Simulation summary

rev-vdW-DF2 gives adsorbed NH₃ on bare Pt(111) (molecularly adsorbed at 0.94 per nm²) a shortest interfacial N-Pt bond, adsorbate N to substrate Pt of 2.12 Å.